4H-SiC, F–Cl complex (Fᵢ–Cl_C), on the quasi-cubic site of C, net spin 0 μB at charge +2 and 1 μB at charge +1 by r²SCAN (remark: this method missed its lab check) → transition level above valence band (+2/+1) 1.79 eV, transition level below conduction band (+2/+1) 0.82 eV
a-GaZnO (Ga:Zn = 2:1), O atom (bonded to 2 Ga and 2 Zn; 2.73 Å from the defect) at an O vacancy holding one H (charge +1; as H on metal; the missing O was bonded to 2 Ga and 1 Zn; nearest metals Ga at 1.6 Å, Zn at 1.9 Å, Ga at 2.1 Å, Zn at 3.4 Å and Zn at 3.7 Å) by r²SCAN (remark: such values missed their lab check; a learned potential made the glass) → quadrupole coupling C_Q of ¹⁷O 5.56 MHz, field-gradient asymmetry η 0.53